First-principles data

Ba₄SbS₂ [P2₁/m], Sb_S (q = 0) center, supercell size: 28 atoms; HISS; electronic DOS in a window of about ±0.4 eV centered on the Fermi energy: 0.451 states/eV per atom